Simulation summary

We ran DFT-LDA on wz-GaN:Mg,Si with 8.33% Mg and 8.33% Si as percentages of all cation sites ((0001) film, -2% biaxial strain, one Ga<sub>40</sub>Mg<sub>4</sub>Si<sub>4</sub>N<sub>48</sub> SQS) (remark: not checked against measurements) and found that its longitudinal sound speed along c at open circuit is 8.53 km/s.

We ran RPBE at r²SCAN's lattice on interstitial nitrogen (N<sub>i</sub>) in quartz (silica) in P3<sub>2</sub>21, #154 (C1-symmetric defect with net charge 0) and found that its bond length N-O (at the defect) is 1.324 Å.

We ran RPBE on rescaled r²SCAN geometries on the N-N pair (interstitial N) in hexagonal ruthenium in P6<sub>3</sub>/mmc, #194 (96-site cell, pair separation 4.31 Å, no common host neighbours, 6 Ru neighbours per N) (remark: not checked against measurements; may not be converged with the k-mesh) and found that its binding energy (positive if they attract) is 0.026 eV.

When Cl_O in amorphous In-Ga-Zn-O (In:Ga:Zn = 3:1:1) (O site originally coordinated by two Zn (2.00, 2.06 Å) and two In (2.12, 2.21 Å), Fermi level at the CBM, relative to ½Cl<sub>2</sub> and ½O<sub>2</sub>) is calculated with HSE (remark: a learned potential made the glass; not checked against measurements; one site in one model), the formation energy (charge +1) is 1.47 eV.

When CHCHNH<sub>2</sub> on Al/Ni-terminated NiAl(110) is calculated with rev-vdW-DF2, the net Bader charge on the adsorbate is -1.01 e, the work function change on adsorption (one adsorbate per 0.94 nm²) is -0.97 eV and the highest harmonic wavenumber of the adsorbate is 3356 cm-1.

We ran optB88-vdW//rev-vdW-DF2 on the reaction 1/4 NiSi(s) + SiHCl3(g) → 1/4 NiSi2(s) + 3/4 SiCl4(g) + 1/2 H2(g) (remark: not checked against measurements) and found that its electronic reaction energy is 0.03 eV, its reaction free energy with each gas at 1 bar (200 °C) is -0.04 eV, its reaction free energy with each gas at 1 bar (300 °C) is -0.05 eV and its reaction free energy with each gas at 1 bar (400 °C) is -0.06 eV.

When amorphous In-Ga-Sn-Zn oxide (In:Ga:Sn:Zn = 2:1:1:2) is calculated with DD-RSH-CAM (Thomas-Fermi range) (remark: a learned potential made the glass; not checked against measurements; this method's gaps are too wide, to judge by measurements on In-Ga-Zn oxides; larger cells give narrower gaps), the calculated gap with tail states is 3.85 eV.

When the reaction Si-H* + TiI4 → Si-TiI3* + HI on Si(100)-(2×1) with two H per dimer, one on each dimer atom (slab cell with a surface area of 1.18 nm²) is calculated with r²SCAN+rVV10, the length of the new Ti-Si bond in the product is 2.55 Å.